First-principles data

A vacancy of O next to interstitial H in alpha-quartz GeO2 (P3121) (charge 0, spin 1/2, about C1 symmetry, nucleus: Ge with 3 O at 1.79 to 1.81 Å, with the most spin) was studied in hybrid DFT (HSE06) (remark: this charge is never the stable one; the isotropic part lacks core polarization), where its ⁷³Ge isotropic HF parameter a equals -679 MHz and its b(⁷³Ge) (hyperfine tensor with A∥ = a + 2b) equals -12.6 MHz.